Computed values

Sn_Co substitutional defect at the Σ11 (113) symmetric [11̄0]-tilt grain boundary in fluorite CoSi₂, substituting for Co 3.6 Å from the boundary plane, one solute atom per 0.94 nm²; r2SCAN (remark: not checked against measurements); impurity segregation energy with respect to a substitutional lattice site in bulk CoSi₂ (negative if bound): -0.13 eV
P substituting for Co at the coincidence interface of Si-terminated CoSi2(111) with Ta-terminated WC-type TaN(0001), one solute atom per 0.86 nm², matched at 7:12 surface cells, rotated by 10.9°, TaN strained by -2.2% and -2.2%; r2SCAN (remark: not checked against measurements; an idealized interface, with no sites tried inside the TaN); solute segregation energy to the energetically preferred site from a substitutional site in bulk CoSi₂ (negative if bound): -0.04 eV
Cl incorporated on the Si sublattice where Si-terminated CoSi₂(111) meets Ru(0001) in a coincidence lattice, one solute atom per 0.86 nm², matched at 7:13 surface cells, rotated by 5.2°, Ru strained by 2% and 2%; PBEsol (remark: not checked against measurements; an idealized interface, with no sites tried inside the Ru); solute segregation energy to the energetically preferred site from a substitutional site in bulk CoSi₂ (negative if bound): -0.35 eV
P occupying an interfacial Si site in the coincidence-matched Si-terminated CoSi₂(111)/β-Si₃N₄(0001) heterostructure, substituting on the most open Si site, one solute atom per 0.49 nm², matched at 4:1 surface cells, rotated by 0°, Si3N4 strained by -1.2% and -1.2%; r2SCAN (remark: not checked against measurements; an idealized interface, with no sites tried inside the Si3N4); impurity segregation energy with respect to a substitutional lattice site in bulk CoSi₂ (negative if bound): 0.03 eV